First-principles data

[r²SCAN+U] LiMoO2 in R-3m: formation energy = -2.06 eV/atom
[optB86b-vdW] C1 O2 in P21: formation energy = -1.13 eV/atom
[r2SCAN meta-GGA] H6 Ir1 K1 Mg1 in P3m1: formation energy = -0.39 eV/atom
[r2SCAN meta-GGA] Cu1 La2 O5 Y1 in P21/m: formation energy = -3.17 eV/atom
[r2SCAN meta-GGA] Pd1 Ru3 in P63/mmc: formation energy = 0.21 eV/atom
[r²SCAN+rVV10] C3 F18 Li1 P1 in P-1: formation energy = -2.34 eV/atom
[r²SCAN+rVV10] Sc4 Se5 in C2/c: formation energy = -1.96 eV/atom
[r2SCAN meta-GGA] Mo2 S4 V1 in C2/m: formation energy = -0.98 eV/atom
[r2SCAN meta-GGA] AuGaSiO5 in P21/c: formation energy = -1.77 eV/atom
[r2SCAN meta-GGA] Mn1 N6 V11 in Cm: formation energy = -1.02 eV/atom
[r2SCAN meta-GGA] C1 Ta1 Ti2 in P21/m: formation energy = -0.47 eV/atom
[r²SCAN+rVV10] Ge1 Sb1 Se4 in Pm: formation energy = -0.20 eV/atom
[r2SCAN meta-GGA] MnCoIr2 in I4/mmm: formation energy = -0.17 eV/atom
[r2SCAN meta-GGA] As2 Fe4 Hf1 in P42/mnm: formation energy = -0.28 eV/atom
[r²SCAN+rVV10] As3 Sc4 in P4/nmm: formation energy = -1.40 eV/atom
[r2SCAN meta-GGA] As4 Ba3 Ni3 in C2/m: formation energy = -0.87 eV/atom